| crystal | space group | case | theory | calculated smallest direct gap [eV] | measured |
|---|---|---|---|---|---|
| C | Fd-3m | +1% biaxial strain in the (001) plane | HSE06 hybrid DFT | 6.688 | unstrained C (diamond, Fd-3m): smallest direct gap 7.2 eV (298 K) |
| wurtzite GaAs | - | uniaxial strain ∥ [112̄0]: +1.2% | HSE06 hybrid DFT | 0.854 | unstrained GaAs (F-43m): band gap 1.4 eV (300 K) |
| WMoS₂Te₂ | P3m1, #156 | +4.5% biaxial strain in (0001), no Poisson relaxation | HSE06@PBE | 1.524 | - |
| Pb₂SnSe₂Te | I4mm, #107 | - | DFT (PBEsol) | 0.229 | - |
| NaCl-type SrS | - | - | HSE03 | 3.697 | smallest direct gap 4.83 eV (NaCl type, single crystal, 2 K, direct gap at X point) |
| BaGaBO₃F₂ | P6̄2c, #190 | using the BaAlBO₃F₂ cell parameters | PBEsol0 | 8.194 | - |
| cubic SrZrO₃ | - | - | DFT (PBE) | 3.635 | - |
| ordered In₀.₅Ga₀.₅Se | P6₃mc, #186 | - | HSE06@PBE | 1.059 | - |
| Sr2ZrTiO6 | Fm-3m | - | HSEsol | 3.807 | - |
| Pb3S2Se | I4/mmm | +0.5% uniaxial strain along [001] | HSE06@PBE | 0.740 | - |
| Pb₂ZrTiO₆ | P4/mmm, #123 | 12 GPa | HSE03 | 2.617 | - |
| HfCl₄ | P2/c, #13 | - | HSE06@PBE | 5.408 | - |